Computed values

Compound & Case & Theory & Remark & Quadrupole coupling C_Q of ⁶⁷Zn [MHz] \\
\hline
a-InGaZnO4 at a low density of 5.24 g/cm³ & Zn atom (bonded to 4 O; 3.73 Å from the defect) at an O vacancy (charge 0; the missing O was bonded to 2 In and 1 Ga; nearest metals In at 2.4 Å, In at 2.5 Å, Ga at 3.1 Å, Ga at 3.4 Å and In at 3.5 Å) & HSE06 on r²SCAN geometries & such values missed their lab check; a learned potential made the glass & 29.7 \\